V3W5 (space group Im-3m)
functional: mBEEF
remark: doubtful: it includes the strain energy of another functional's geometry
energy of formation: -0.12 eV per atom